Calculated properties

We ran DFT (PBEsol) on As$_{3}$Ba$_{2}$Ta (space group Cmcm) and found that its enthalpy of formation is -0.93 eV/atom.

We ran PET-OMat-S (machine-learned potential) on HfMg$_{3}$N$_{6}$Zr$_{2}$ (space group C2/m) and found that its enthalpy of formation is -1.47 eV/atom.

When CoSc$_{5}$ (space group C2/m) is calculated with MACE-MPA-0 (machine-learned potential), the enthalpy of formation is -0.09 eV/atom.

When AgCo$_{2}$NbNi$_{2}$ (space group Imm2) is calculated with DFT (PBEsol), the enthalpy of formation is -0.09 eV/atom.

We ran DFT (r2SCAN) on AlGaInIr$_{2}$PdTa$_{3}$ (space group Pm) and found that its enthalpy of formation is -0.49 eV/atom.

We ran hybrid DFT (HSE06) on InGaTe (space group P3m1) (remark: doubtful: it includes the strain energy of another functional's geometry) and found that its enthalpy of formation is -0.18 eV/atom.

When YNi2Sb2 (space group P4/nmm) is calculated with MACE-MPA-0 (machine-learned potential), the enthalpy of formation is -0.57 eV/atom.

When AlLa$_{2}$O$_{6}$Y (space group P2$_{1}$/c) is calculated with rSCAN (remark: doubtful: it includes the strain energy of another functional's geometry), the enthalpy of formation is -3.71 eV/atom.